CCSD(T)//ωB97X-D3(BJ) gives the gas-phase electron-impact dissociative ionization e + HfOI2 → HfI2⁺ + O + 2e (remark: not checked against measurements) a thermochemical threshold energy at 0 K of 14.77 eV.